BPO4 (C2221) was studied in DFT (PBE), where its formation energy from the elements equals -2.26 eV atom⁻¹.